First-principles data

crystal; system; theory; remark; EA_ad [eV]; first VDE of the corresponding monoanion [eV]
gaseous IrCp(C2H4)2; name: (cyclopentadienyl)bis(ethylene)iridium; B2GP-PLYP-D3(BJ)//ωB97X-D3(BJ); "not checked against measurements; the ion is at best metastable"; -0.55; 0.39